DD-r²SCANH with spin-orbit coupling gives Sr2SnGeO6 (I4/m) a DD-r²SCANH E_g(min. direct) − E_g(fundamental) of 0.00 eV.
DD-r²SCANH with spin-orbit coupling predicts that orthorhombic B2O6RbTa (Pmn21) has a DD-r²SCANH E_g(min. direct) − E_g(fundamental) of 0.33 eV.